Calculated properties

PBE predicts that HfWO₅ (space group #31) has a me* of 0.76 m_e.
PBE predicts that Ba₃N (space group #193) has a V/N of 45 Å³ per atom.
HSE06@PBE gives GeSi₂O₆ (space group #21) (+3% uniaxial strain along [001], other dimensions held) a computed energy gap of 6.3 eV.
HSE06 gives KNa₂AsO₄ (space group #121) a computed energy gap of 5.5 eV.
r2SCAN gives PbSnC₂ (space group #156) a computed energy gap of 0.0 eV.
PBE+D3(BJ) predicts that CuGaS2 (space group P4/mmm) has a lowest q = 0 optical phonon frequency ν_opt (minus sign if imaginary) of 72.74 cm-1.
LDA predicts that ilmenite CdSnO₃ (space group #148) has a computed energy gap of 1.2 eV. In the lab, CdSnO3 (R-3) shows a band gap of 3.07 eV (ilmenite).
PBE predicts that ordered Sr₀.₅Ca₀.₅Sb₂O₆ (space group #162) has a V/N of 15 Å³ per atom.
PBE gives cubic K₂SnBr₆ a me* of 0.33 m_e.
PBE predicts that CsCrCl3 (space group P63/mmc) (on the lattice of CsCuCl3) has a magnetic moment of 0.8 Bohr magnetons per atom.
MACE-MPA-0+D3(BJ) (machine-learned potential) gives K₂LaAlTe₄ (space group #12) an isotropic shear modulus μ (Hill approximation) of 16.64 GPa, a Hill-averaged Young's modulus of 42.28 GPa, a ν_VRH of 0.270, a longitudinal wave speed cL in a polycrystal of 3.360 km/s, a polycrystalline transverse sound velocity of 1.885 km/s and a θD from elastic constants of 193.9 K.
PBE+U gives CsMnNiF₅ (space group #15) a V/N of 16 Å³ per atom.
PBEsol predicts that WO₃ (space group #129) (remark: without LO-TO splitting) has a highest phonon wavenumber at q = 0 (without LO–TO splitting) of 1029 cm-1.
revPBE gives a sheet of SnSe an electron affinity (EA) of 3.3 eV.
PBEsol gives RhAl3 (space group Pm-3m) (+2% uniaxial strain along [111], other dimensions held) a lowest q = 0 optical phonon frequency ν_opt (minus sign if imaginary) of 108.1 cm-1.
PBEsol predicts that Na2Ag8Te3Se3 (space group Pmm2) has a V/N of 23 Å³ per atom.
PBE+D3 predicts that a 2D form of GaSe has an IP of 5.8 eV.
PET-OMat-S (machine-learned potential) gives CuAu-ordered GaAlAs2 (space group P-4m2) (+2% biaxial strain in the (001) plane, other dimensions held) an E_strain of 8.230 meV/atom and a mean in-plane stress σ∥ (positive = tensile) of 2.672 GPa.
SCAN predicts that SnSi3 (space group P21/m) (on the lattice of GeSi3) (remark: doubtful) has a DOS near EF (about ±0.4 eV) of 0.102 states/eV per atom.
SevenNet-0 (machine-learned potential) gives LiAg3 (space group I4/mmm) (+0.5% biaxial strain in the (001) plane) an E_strain of 0.118 meV/atom and a mean in-plane stress σ∥ (positive = tensile) of 0.210 GPa.
PET-OMat-S (machine-learned potential) gives half-Heusler LaPtBi a V/N of 28 Å³ per atom.
PBEsol predicts that hexagonal TiB₂ has a ρ of 4.584 g cm⁻³, a mean distance to the closest neighbouring atom of 1.949 Å, a unit-cell parameter a of 3.019 Å, a c lattice constant of 3.190 Å and a mean bond length between the Ti site and its 12 nearest neighbours of 2.362 Å. In experiments on it, the density is 4.51 g/cm³ (ceramic, hot pressed) and a = 3.025, c = 3.233 Å (AlB2 type).
HSE06 gives ordered ZnS₀.₈Te₀.₂ (space group #119) a computed energy gap of 2.1 eV.
PBE predicts that KMoAsCl₂ (space group #187) has a magnetic moment of 0.2 Bohr magnetons per atom.